Calculated properties

PBE0-1/3 predicts that Sr4TaSbN2O6 (Amm2, No. 38) (remark: doubtful: it includes the strain energy of another functional's geometry) has a formation energy referenced to the Cmcm phases of Sr2TaNO3 and Sr2SbNO3 of -29.71 meV atom⁻¹.